First-principles data

r2SCAN+rVV10 run on polar o-Hf0.5Zr0.5O2 with 3.12% of the cations replaced by Sr and 1.56% of the O sites left vacant as compensation, in-plane cell vectors of the polar phase's (001) plane scaled by -2% biaxial strain, own orientation of lowest energy, one special quasi-random Zr16Hf15SrO63 cell finished: ECN(Sr) = 6.2, average bond length lav of Sr = 2.440 angstrom, ECN(Hf) = 6.7, average bond length lav of Hf = 2.127 angstrom, ECN(Zr) = 6.6, average bond length lav of Zr = 2.141 angstrom
r2SCAN+rVV10 run on Sr-doped t-HfO2 (P42/nmc) with 3.12% cation substitution, 1.56% charge-compensating and 3.12% uncompensated O vacancies per O site, zero stress, one Hf31SrO61 special quasirandom structure (SQS) (remark: the tetragonal cell is distorted, and is tetragonal only on average) finished: ECN(Sr) = 7.5, average bond length lav of Sr = 2.518 angstrom, ECN(Hf) = 6.5, average bond length lav of Hf = 2.133 angstrom, ECN(O) = 3.4, average bond length lav of O = 2.136 angstrom